First-principles data

diamond cubic Si (Fd-3m), Ga–Mn defect pair (Ga_Si–Mn_i), charge +1, spin 5/2, about C3v symmetry, nucleus: Si with 3 Si at 2.35 to 2.40 Å, 1 Ga at 2.49 Å and 1 Mn at 2.71 Å, 2.71 Å from the atom with the most spin, mean of 3 alike / r2SCAN on HSE06 geometries (remark: the isotropic part lacks core polarization) / isotropic HFCC of ²⁹Si -6.30 MHz / ²⁹Si anisotropic HFCC A_aniso (A∥ = A_iso + 2A_aniso) -1.92 MHz
4H-SiC (P63mc), Tc replacing Si (Tc_Si), 4H polytype, charge 0, spin 1/2, on the quasi-cubic site of Si, about C1 symmetry, nucleus: Si with 4 C at 1.88 to 1.89 Å, 3.09 Å from the atom with the most spin, mean of 2 alike / r2SCAN on HSE06 geometries (remark: the isotropic part lacks core polarization) / isotropic HFCC of ²⁹Si -45.0 MHz / ²⁹Si anisotropic HFCC A_aniso (A∥ = A_iso + 2A_aniso) -3.34 MHz
zincblende SiGe, Sn–vacancy defect pair (Sn_Ge–Va_Si), an ordered alloy, charge -1, spin 1/2, about Cs symmetry, nucleus: Si with 4 Ge at 2.39 to 2.41 Å, 2.41 Å from the atom with the most spin, mean of 2 alike / HSE06 hybrid DFT (remark: sensitive to the k-mesh; the isotropic part lacks core polarization) / isotropic HFCC of ²⁹Si -7.42 MHz / ²⁹Si anisotropic HFCC A_aniso (A∥ = A_iso + 2A_aniso) -4.56 MHz
β-Si3N4 (P63/m), B on Si's site next to Mg on Si's site, charge 0, spin 1/2, about C1 symmetry, nucleus: Si with 4 N at 1.63 to 2.03 Å, 2.74 Å from the atom with the most spin / PBEsol on HSE06 geometries (remark: the isotropic part lacks core polarization) / isotropic HFCC of ²⁹Si -18.5 MHz / ²⁹Si anisotropic HFCC A_aniso (A∥ = A_iso + 2A_aniso) -5.13 MHz
Si2N2O (Cmc21), Co on Si's site, charge +1, spin 3, about C1 symmetry, nucleus: Si with 1 O at 1.61 Å and 3 N at 1.71 to 1.75 Å, 3.09 Å from the atom with the most spin / HSE06 hybrid DFT (remark: the isotropic part lacks core polarization) / isotropic HFCC of ²⁹Si 3.46 MHz / ²⁹Si anisotropic HFCC A_aniso (A∥ = A_iso + 2A_aniso) -0.36 MHz
quartz (SiO2) (P3221), Ga–Li defect pair (Ga_Si–Li_i), charge -1, spin 1/2, about C1 symmetry, nucleus: Si with 4 O at 1.58 to 1.64 Å, 3.39 Å from the atom with the most spin / r2SCAN on HSE06 geometries (remark: this charge is never the stable one; the isotropic part lacks core polarization) / isotropic HFCC of ²⁹Si -15.3 MHz / ²⁹Si anisotropic HFCC A_aniso (A∥ = A_iso + 2A_aniso) -0.52 MHz
hafnon (HfSiO4), F–vacancy defect pair (F_O–Va_O), charge 0, spin 1/2, about Cs symmetry, nucleus: Si with 2 O at 1.69 Å, with the most spin / HSE06 hybrid DFT (remark: this charge is never the stable one; the isotropic part lacks core polarization) / isotropic HFCC of ²⁹Si -18.0 MHz / ²⁹Si anisotropic HFCC A_aniso (A∥ = A_iso + 2A_aniso) -58.4 MHz